DFT results

crystal	space group	system	method	remark	result
tetragonal BaMgSi	No. 129	r2SCAN structure	HSE06	its Fermi surface is small, so slight doping could change this greatly	ballistic conductance per unit area across the (001) plane 0.0281 ×10¹⁵ S/m²; ballistic conductance per unit area across the (100) plane 0.0487 ×10¹⁵ S/m²; ballistic conductance per unit area across the (110) plane 0.0460 ×10¹⁵ S/m²; ballistic conductance per unit area across the (101) plane 0.0438 ×10¹⁵ S/m²; ballistic conductance per unit area across the (111) plane 0.0444 ×10¹⁵ S/m²
two-atom system of uncharged Ge and Ta in free space	-	lowest electronic state found	scalar-relativistic r2SCAN	-	energy gap between the two lowest electronic configurations found at 0.6 Å 0.35 eV; energy gap between the two lowest electronic configurations found at 0.9 Å 0.50 eV; energy gap between the two lowest electronic configurations found at 1 Å 0.32 eV; energy gap between the two lowest electronic configurations found at 1.3 Å 0.92 eV; energy gap between the two lowest electronic configurations found at 1.4 Å 0.37 eV; energy gap between the two lowest electronic configurations found at 1.5 Å 0.28 eV
non-crystalline SiCN hydrogenated to 39 at.% H (cell formula Si₃₆N₂₂C₂₈H₅₄)	-	reaction Si-N + H2 → Si-H + H-N of one molecule with one Si-N bond, at one 1.79 Å bond picked for a low transition state, with the attacked Si bonded to 1 N and 3 C, and the leaving N to 3 Si at angles of 106° and 115° to the bond	transition-state theory on r2SCAN+rVV10	not checked against measurements; the glass is a bond-switching model; other bonds change too; may be several orders of magnitude too high; the highest of 2 saddles; rough, as the saddle's unstable mode wasn't resolved; no tunnelling or back reaction	decadic logarithm of the rate coefficient in s⁻¹ for a molecule in the site neighbouring the bond at 25 °C -22.7; log10 per-bond rate (s⁻¹, equilibrated with 1 bar of gas, 25 °C) -24.1
Ru(C6H6)(tmm) adsorbed on Ru(0001) precovered with 12.6 O per nm²	-	1.59 nm² cell, tmm: trimethylenemethane	RPBE//rev-vdW-DF2	the same calculation in rev-vdW-DF2 missed its lab check on clean surfaces; includes a transfer of charge that depends on the cell, and is probably overstated; it binds differently on the clean surface	E_ads − E_ads(clean surface), positive if weaker -0.13 eV
an N vacancy near the interface of SiO2 on the polar faces of GaN	-	1.3 Å into the GaN from interface 1, the Ga face, (0001), of GaN against SiO2	r²SCAN	one site in one model; one charge is only metastable; the same calculation in HSE06 missed its lab check	(-2/-3) charge transition level above the VBM of GaN 3.56 eV
freestanding (1̄01)-oriented monoclinic HfO₂ (P21/c) thin film with a thickness of 8 cation layers	-	with 1 NH3 taken up on each face per 35 Å² cell	r2SCAN+rVV10	not checked against measurements; sensitive to the arrangement of H; the k-mesh can miss a band edge	χ (from bulk CBM, face with higher E_vac) 1.84 eV; EA (bulk band edge, lower-vacuum-level surface) 1.05 eV
gaseous CHClBrI⁺	-	doublet, rearranged, cation of: bromochloroiodomethane	ωB97X-D3(BJ)	-	E_ZPE 0.506 eV; minimum harmonic frequency ω_min 160 cm^-1; highest harmonic frequency ω_max 3208 cm^-1
C-type Dy₂O₃	-	boron incorporated on the dysprosium sublattice, on the 8a site with 6 O neighbours at a mean 2.28 Å, with chemical potentials relative to the elements of 0 eV for B and 0 eV for Dy	r2SCAN with HSE06 band edges	an unsure finite-size correction; the guest's 4f shell is frozen; not checked against measurements	defect formation energy at the valence band maximum (q = +4) 2.41 eV
Cl-terminated Si(100)-(2×1) (one Cl per dimer atom)	-	etch step (*O)(*Si)(*SiCl)SiCl + Cl2(g) → (*O)(*Si)SiCl2 + *SiCl2 (Cl2 breaking the Si-Si dimer bond; O inserted in one of its back bonds), 1.18 nm² cell	r2SCAN+rVV10	the molecule's second half may instead land elsewhere or escape	change Δp in the outward component of the cell's electric dipole moment from the starting surface to the final state with products adsorbed 0.03 e Å
MoF₄ adsorbate on Mo₃Si(110), Si-terminated	-	-	rev-vdW-DF2	this method missed its lab check on binding energies; a bond is so stretched that an adsorbate may be little more than its pieces	adsorption Gibbs free energy ΔG_ads(T, p) at T = 200 °C and p = 10 Pa, harmonic approximation -1.90 eV; adsorption Gibbs free energy ΔG_ads(T, p) at T = 300 °C and p = 10 Pa, harmonic approximation -1.59 eV; adsorption Gibbs free energy ΔG_ads(T, p) at T = 400 °C and p = 10 Pa, harmonic approximation -1.29 eV
O vacancy (V_O) in an MIM stack of amorphous Al₂O₃ with Ru(0001) electrodes	-	3.6 Å from the electrode's outer plane at interface 2, in the amorphous Al2O3, at a site bonded to 3 Al, 10.5×10¹³ per cm²	HSE06	one site in one model; run without spin; not checked against measurements	formation energy at the Fermi energy of the electrode, using the O₂ molecule as the chemical potential reference 6.35 eV; ΔE(O at this site → O interstitial inside the metal electrode), negative if downhill 7.44 eV; reaction energy for moving this site's oxygen atom to the nearer interface (negative = exothermic) 3.35 eV
AlMe3 adsorbed on α-quartz SiO2(0001) with 9.7 F per nm²	-	coverage 0.70 per nm², intact	CCSD(T)-corrected RPA+rSE//r2SCAN+rVV10	not checked against measurements; counts from the monomer, though the vapour can be largely dimers; at best metastable, as a reacted form is lower in r2SCAN+rVV10	adsorption energy (negative if bound) -0.37 eV